Computed values

PBE run on Pt₂GeSi [Pmc2₁] finished: a = 3.700 Å, unit-cell parameter b = 6.083 Å, lattice parameter c = 5.744 Å, ρ_calc = 12.61 g/cm3, nearest-neighbor distance averaged over all atoms = 2.449 Å, average distance between Pt and its 10 nearest neighbours = 2.739 Å